Calculated properties

Calculations on the Vac_N–Ga_Al complex in wurtzite AlN (P63mc) (spin state with total moment 0 μB for defect charge +1 and 1 μB for defect charge 0) with r2SCAN + one-dimensional multiphonon theory with HSE06 coupling (remark: from an extrapolated curve; other routes probably dominate; such values missed their lab check badly, and real capture can be far faster) yield a direct multiphonon capture cross-section at 300 K (electron capture at charge +1) of 4.1e-16 cm².

Calculations on C trapped at a vacancy of N in HfN (Fm-3m) (C next to 6 Hf, including the vacancy's formation, C taken from CH4 with release of H2, removed N referred to the pure element) with RPBE on rescaled r2SCAN geometries (remark: not checked against measurements) yield a solution energy (without zero-point energy) of 2.00 eV and a solution energy (with zero-point energy from r2SCAN) of 1.47 eV.